{"formula": "Na2BaNiO4", "sg": "I-42m, #121", "xc": "r2SCAN+U", "largest atomic moment [μB]": 1.31, "magnetisation [T]": 0.00, "lead of parallel spins over the best other order [meV per magnetic atom]": -1}
{"formula": "NpOsIr", "sg": "Imma", "xc": "PBE", "largest atomic moment [μB]": 3.30, "magnetisation [T]": 0.70, "size of the spin polarisation at Fermi level [%]": 73, "lead of parallel spins over the best other order [meV per magnetic atom]": 38}
{"formula": "CsCoS2", "sg": "Immm, #71", "xc": "r2SCAN", "largest atomic moment [μB]": 2.25, "magnetisation [T]": 0.00, "lead of parallel spins over the best other order [meV per magnetic atom]": -49}
{"formula": "Li2Fe2(PO4)(P2O7)", "sg": "Cm", "xc": "PBE+U", "largest atomic moment [μB]": 3.90, "magnetisation [T]": 0.00, "lead of parallel spins over the best other order [meV per magnetic atom]": -9}
{"formula": "KCuMnSe2", "sg": "Cccm", "xc": "r2SCAN+rVV10", "largest atomic moment [μB]": 4.01, "magnetisation [T]": 0.00, "lead of parallel spins over the best other order [meV per magnetic atom]": -266}
{"formula": "SrMnCoGe2", "sg": "P4/nmm, #129", "xc": "r2SCAN", "largest atomic moment [μB]": 3.69, "magnetisation [T]": 0.00, "size of the spin polarisation at Fermi level [%]": 0.0, "lead of parallel spins over the best other order [meV per magnetic atom]": -92}
{"formula": "Co3Pt", "sg": "I4/mmm, #139", "xc": "r2SCAN", "largest atomic moment [μB]": 2.11, "magnetisation [T]": 1.49, "size of the spin polarisation at Fermi level [%]": 71, "lead of parallel spins over the best other order [meV per magnetic atom]": 141, "observed": "Co3Pt (hexagonal, P63/mmc): saturation magnetisation = 1.382 T"}
{"formula": "Sr3MnAsF5", "sg": "R3m, #160", "xc": "r2SCAN", "largest atomic moment [μB]": 3.83, "magnetisation [T]": 0.00, "lead of parallel spins over the best other order [meV per magnetic atom]": -154}
{"formula": "BiFeO4", "sg": "P21212, #18", "xc": "r2SCAN+U", "largest atomic moment [μB]": 3.94, "magnetisation [T]": 0.00, "lead of parallel spins over the best other order [meV per magnetic atom]": -114}
{"formula": "K2LiFeF6", "sg": "P4/mmm", "xc": "r2SCAN+U", "largest atomic moment [μB]": 4.03, "magnetisation [T]": 0.00, "lead of parallel spins over the best other order [meV per magnetic atom]": -49}
{"formula": "titanium diberyllide", "sg": "Fd-3m, #227", "xc": "r2SCAN", "largest atomic moment [μB]": 0.88, "magnetisation [T]": 0.44, "size of the spin polarisation at Fermi level [%]": 43, "lead of parallel spins over the best other order [meV per magnetic atom]": 74}
{"formula": "K4IrO4", "sg": "I4/m, #87", "xc": "r2SCAN", "largest atomic moment [μB]": 1.17, "magnetisation [T]": 0.00, "lead of parallel spins over the best other order [meV per magnetic atom]": -5}